TlCl3 [C2/m]
functional: r2SCAN+rVV10, an upper bound
depth of the polar well: 0.0 meV per atom
barrier to reversing the polarisation: 0.0 meV per atom